According to r2SCAN+U, NaCr$_3$O$_8$ in #12 has an average Na Bader charge of 0.91 e, an average Cr Bader charge of 2.14 e and an average O Bader charge of -0.92 e. At the HSE level, Rb$_2$NaVF$_6$ in #166 shows a theoretical energy gap of 3.62 eV. At the r2SCAN+U level, KAcCoO4 in P21/m shows a mean combined spin moment of each Co atom and the polarization it induces of 5 μ_B. At the r2SCAN shifted to the HSE06 gap level, Ca$_5$TaN$_5$ in #57 shows a refractive index at 589 nm for light polarized along a of 2.42, a refractive index for 589 nm light polarised parallel to the b-axis of 2.49 and a refractive index along the c axis at 589 nm of 2.45. According to r²SCAN, Hf$_2$VAl$_3$ in #166 has a V/N of 17.3 A^3/atom. According to r2SCAN+rVV10, K2Y2SnS6 in C2/m has an electron effective mass along a of 0.50 m_0, an electron effective mass m$_e$* along the b direction of 0.50 m_0 and an out-of-plane (⊥ ab) electron effective mass m* of 8.7 m_0. At the r²SCAN level, monoclinic GeO$_2$ in #14 shows an average volume of germanium atoms by Bader partitioning of 6.0 Å3 and an average volume of oxygen atoms by Bader partitioning of 10.8 Å3. According to r2SCAN+rVV10, CoTh$_2$Br$_2$ in #12 has an unscreened plasma energy of the conduction electrons of 2.37 eV, a smallest eigenvalue of the unscreened plasma frequency tensor of 0.22 eV, a first (lowest) plasmon energy of 1.76 eV, a width Δ(ħω) of the transparency band above the plasmon of 0.00 eV, an α$_s$ (opaque sample) of 65 % and a visible light transmission (VLT) through a 10 nm film of 45 %. At the r²SCAN level, ScMgB in R-3m shows a V$_{zz}$ at the Sc nucleus of 1.05 ×10²¹ V/m², a quadrupole asymmetry parameter for scandium of 0.00, an unsigned quadrupole coupling constant (QCC) of Sc of 5.57 MHz, a highest nuclear quadrupole resonance frequency of scandium of 1.19 MHz, a V$_{zz}$ at the Mg nucleus of -0.71 ×10²¹ V/m² and a quadrupole asymmetry parameter for magnesium of 0.00. According to r²SCAN, Li$_5$CuSe$_3$ in #15 has an electron DOS effective mass of 0.27 m_0, an effective density of states for electrons at room temperature of 3.6e+18 cm^-3, an energy separation between the two lowest conduction bands of 0.29 eV, a hole eff. mass of 1.1 m_0, a DOS effective mass m*$_{DOS}$ (holes) of 2.0 m_0 and a hole effective density of states (Nv) at room temperature of 7.1e+19 cm^-3. According to r2SCAN+U, BiFe(AsO$_4$)$_2$ in #119 has a magnitude of m$_s$(Fe) with SOC of 4.18 μ_B. At the r2SCAN with spin–orbit coupling level, Sr$_2$NH in #227 shows a valence-band spin splitting Δ$_v$ of 0.00 meV, a VB spin-splitting coefficient α of 0.00 eV Å, a conduction-electron spin splitting of 0.00 meV and a conduction band spin splitting parameter α$_c$ of 0.00 eV Å. At the r²SCAN level, Sr$_3$P$_2$O$_2$S$_6$ in #164 shows a V/N of 22.6 A^3/atom. At the r2SCAN shifted to the HSE06 gap level, Tl$_2$GeF$_4$ in #42 shows a refractive index at 589 nm for light polarized along a of 1.86, a refractive index for 589 nm light polarised parallel to the b-axis of 1.86 and a refractive index along the c axis at 589 nm of 1.79. According to r2SCAN+rVV10, C$_{14}$H$_{14}$N$_4$O$_4$ in #2 has a distance to the convex hull of 243 meV/atom, an E$_{coh}$ per atom of 4.98 eV atom⁻¹ and a volumetric mass density of 1.55 g/cm3. According to r²SCAN, WFe$_2$Ni in #123 has a μ_W of -0.63 μ_B, a μ_Fe of 1.73 μ_B and a μ_Ni of -0.40 μ_B. According to r²SCAN, Ca$_2$Pd$_2$Al$_3$ in #12 (remark: metallic, and in good metals electrons carry most of the heat) has a B/G of 1.76, a longitudinal wave velocity of 5.29 km/s, a shear-wave speed c$_s$ of 3.01 km/s, a mean sound speed of 3.34 km/s, a Debye temp. of 364 K and a minimum phonon thermal conductivity of 0.84 W/m·K. At the r2SCAN+rVV10 level, Ba$_5$As$_3$H in #193 shows a distance to the convex hull of 0.0 meV/atom, an E$_{coh}$ per atom of 3.79 eV atom⁻¹ and a volumetric mass density of 5.25 g/cm3. At the r²SCAN level, LiPbBiF$_8$ in #82 shows an electron DOS effective mass of 5.5 m_0, an effective density of states for electrons at room temperature of 3.2e+20 cm^-3, an energy separation between the two lowest conduction bands of 3.50 eV, a hole eff. mass of 3.7 m_0, a DOS effective mass m*$_{DOS}$ (holes) of 4.5 m_0 and a hole effective density of states (Nv) at room temperature of 2.4e+20 cm^-3. According to r2SCAN+rVV10, Ba$_2$GaTiS$_5$ in #36 has an elastic constant C$_{11}$ of 107 GPa, an elastic constant C$_{12}$ of 29.3 GPa, an elastic constant C$_{13}$ of 36.7 GPa, an elastic constant C$_{22}$ of 69.7 GPa, an elastic constant C$_{23}$ of 36.2 GPa and an elastic constant C$_{33}$ of 75.7 GPa. At the r2SCAN+rVV10 level, Rb2AgYCl6 in P21/c shows an electron occupation of the 4p subshell per rubidium atom of 6.0, a normalized first moment of the occupied Rb 4p projected density of states about the VBM of -9.40 eV, an electron occupation of the 4d subshell per silver atom of 9.9, a normalized first moment of the occupied Ag 4d projected density of states about the VBM of -1.41 eV, an electron occupation of the 4d subshell per yttrium atom of 1.7 and an electron occupation of the 3p subshell per chlorine atom of 5.6. According to r²SCAN, TlHF$_3$ in #15 has an electron DOS effective mass of 3.7 m_0, an effective density of states for electrons at room temperature of 1.8e+20 cm^-3, an energy separation between the two lowest conduction bands of 1.25 eV, a hole eff. mass of 1.6 m_0, a DOS effective mass m*$_{DOS}$ (holes) of 1.9 m_0 and a hole effective density of states (Nv) at room temperature of 6.6e+19 cm^-3. According to r²SCAN, V3Mn2Fe in P4/mmm has a magnetic moment per atom of 0.19 μB per atom. At the r²SCAN level, Ba4AgCuO6 in Cmcm shows a compression modulus of 82 GPa.